r2SCAN meta-GGA predicts that Ba2PtCu (space group R3m) (-0.75% equibiaxial strain in (0001)) has an electronic DOS in a window of about ±0.2 eV centered on the Fermi energy of 0.856 states/eV per atom, a mean Fermi speed of 3.333 10⁵ m/s, an E_strained − E_unstrained of 1.034 meV atom⁻¹ and a ⟨σ_∥⟩ (tension positive) of -0.589 GPa. DFT (PBEsol) predicts that Cd3PbS3Se (space group P4/mmm) (at the lattice parameters of Cd3HgS3Se) has an electronic DOS in a window of about ±0.2 eV centered on the Fermi energy of 0.142 states/eV per atom. HSE12s predicts that Ir3Si2 (space group P-3m1) (-1% biaxial strain in the (0001) plane) has an electronic DOS in a window of about ±0.2 eV centered on the Fermi energy of 0.172 states/eV per atom. r2SCAN meta-GGA gives Au5In (space group P2/m) an electronic DOS in a window of about ±0.2 eV centered on the Fermi energy of 0.285 states/eV per atom. GFN1-xTB (tight binding) predicts that PbSi6C3 (space group R3m) has an electronic DOS in a window of about ±0.2 eV centered on the Fermi energy of 0.172 states/eV per atom. r2SCAN meta-GGA predicts that Co5Ge (space group P-3m1) (at p = 10 GPa) has an electronic DOS in a window of about ±0.2 eV centered on the Fermi energy of 0.910 states/eV per atom, a spin polarization near the Fermi level of -67.07 % and a largest single-site spin moment (m_max) of 2.035 Bohr magnetons. HSE06 hybrid DFT predicts that Nb8Ag (space group I4/mmm) has an electronic DOS in a window of about ±0.2 eV centered on the Fermi energy of 0.789 states/eV per atom. DFT (PBEsol) gives CrRh2Te4 (space group C2/m) (-3% equibiaxial strain in (100)) an electronic DOS in a window of about ±0.2 eV centered on the Fermi energy of 0.686 states/eV per atom, a spin polarization near the Fermi level of 0.91 %, a largest single-site spin moment (m_max) of 2.471 Bohr magnetons, an E_strained − E_unstrained of 14.16 meV atom⁻¹ and a ⟨σ_∥⟩ (tension positive) of -3.431 GPa. BEEF-vdW gives TiNi4Sn3 (space group I4/mmm) an electronic DOS in a window of about ±0.2 eV centered on the Fermi energy of 0.490 states/eV per atom. HSE06 hybrid DFT gives CsKGa2Pb2 (space group P4mm) (remark: doubtful: the k-mesh, or the interpolation on it, may be too coarse) an electronic DOS in a window of about ±0.2 eV centered on the Fermi energy of 0.184 states/eV per atom. HSE06 hybrid DFT gives Ni5CuAl4 (space group P4/mmm) (remark: doubtful) an electronic DOS in a window of about ±0.2 eV centered on the Fermi energy of 0.308 states/eV per atom. r2SCAN meta-GGA gives Ba2TiSnS6 (space group P4mm) (-2.4% equibiaxial strain in (001)) an electronic DOS in a window of about ±0.2 eV centered on the Fermi energy of 0.200 states/eV per atom, an E_strained − E_unstrained of 9.373 meV atom⁻¹ and a ⟨σ_∥⟩ (tension positive) of -2.428 GPa. rSCAN gives Ca2Li5Al2 (space group P4/mmm) (remark: doubtful) an electronic DOS in a window of about ±0.2 eV centered on the Fermi energy of 0.480 states/eV per atom. DFT-LDA gives Ga2GeN (space group P63/mmc) an electronic DOS in a window of about ±0.2 eV centered on the Fermi energy of 0.354 states/eV per atom. r2SCAN meta-GGA gives AgPt7 (space group R-3m) an electronic DOS in a window of about ±0.2 eV centered on the Fermi energy of 1.488 states/eV per atom. optPBE-vdW gives Ni3Co (space group P63/mmc) an electronic DOS in a window of about ±0.2 eV centered on the Fermi energy of 1.529 states/eV per atom, a spin polarization near the Fermi level of -79.71 % and a largest single-site spin moment (m_max) of 1.701 Bohr magnetons. In the lab, Ni3Co (Fm-3m) shows an ordered moment of 1.9 μB (for Co, neutron diffraction). DFT (PBEsol) predicts that Ti5Si (space group R32) (at p = 5 GPa) has an electronic DOS in a window of about ±0.2 eV centered on the Fermi energy of 0.922 states/eV per atom. HSE06 hybrid DFT predicts that Ag7Cu (space group C2/m) has an electronic DOS in a window of about ±0.2 eV centered on the Fermi energy of 0.216 states/eV per atom. MS0 predicts that V6C3O (space group R3) has an electronic DOS in a window of about ±0.2 eV centered on the Fermi energy of 0.464 states/eV per atom. r2SCAN meta-GGA gives CoPd4Sn5 (space group P4/mmm) an electronic DOS in a window of about ±0.2 eV centered on the Fermi energy of 0.519 states/eV per atom. DFT (PBEsol) gives Nb4VC4 (space group I4/m) an electronic DOS in a window of about ±0.2 eV centered on the Fermi energy of 0.424 states/eV per atom. r2SCAN meta-GGA predicts that Zr2Sn (space group P4/nmm) has an electronic DOS in a window of about ±0.2 eV centered on the Fermi energy of 0.735 states/eV per atom, a shear modulus (VRH average) of 36.66 GPa, a polycrystalline Young's modulus (Hill) of 98.48 GPa, a C11 of 120.3 GPa, a C12 of 98.55 GPa and a C13 of 76.81 GPa. DFT (PBEsol) gives LaZr2Ge (space group Cmcm) an electronic DOS in a window of about ±0.2 eV centered on the Fermi energy of 1.234 states/eV per atom. DFT (PBEsol) predicts that CoNiCu (space group P3m1) (at p = 4 GPa) has an electronic DOS in a window of about ±0.2 eV centered on the Fermi energy of 1.035 states/eV per atom, a mean Fermi speed of 3.051 10⁵ m/s, a spin polarization near the Fermi level of -66.55 %, a largest single-site spin moment (m_max) of 1.545 Bohr magnetons, an E_MAE (easy axis > 0) of 0.034 meV atom⁻¹ and a uniaxial magnetocrystalline anisotropy constant K_u (positive for easy axis) of 0.516 MJ/m³. DFT (PBEsol) predicts that TiAl5TaRe2 (space group Cm) (at the lattice parameters of TiAl5TaMn2) has an electronic DOS in a window of about ±0.2 eV centered on the Fermi energy of 0.500 states/eV per atom. DFT-LDA gives ZrAgSn (space group P-62m) (remark: doubtful) an electronic DOS in a window of about ±0.2 eV centered on the Fermi energy of 0.590 states/eV per atom. HSE06 hybrid DFT predicts that L12 AgCu3 (space group Pm-3m) (remark: doubtful: the k-mesh, or the interpolation on it, may be too coarse) has an electronic DOS in a window of about ±0.2 eV centered on the Fermi energy of 0.292 states/eV per atom and a mean Fermi speed of 10.77 10⁵ m/s. DFT (PBEsol) gives MoPt3Si2 (space group P4/mmm) an electronic DOS in a window of about ±0.2 eV centered on the Fermi energy of 0.630 states/eV per atom. BEEF-vdW predicts that InBPAs (space group R3m) has an electronic DOS in a window of about ±0.2 eV centered on the Fermi energy of 0.312 states/eV per atom and a mean Fermi speed of 6.298 10⁵ m/s. HSE06 hybrid DFT gives Re2MoSe2Te4 (space group P3m1) an electronic DOS in a window of about ±0.2 eV centered on the Fermi energy of 0.295 states/eV per atom, a spin polarization near the Fermi level of 79.65 % and a largest single-site spin moment (m_max) of 1.013 Bohr magnetons. DFT-LDA gives Hf4Ru5In (space group P4/mmm) an electronic DOS in a window of about ±0.2 eV centered on the Fermi energy of 0.240 states/eV per atom. WC predicts that NaUSe4 (space group R-3m) has an electronic DOS in a window of about ±0.2 eV centered on the Fermi energy of 1.058 states/eV per atom.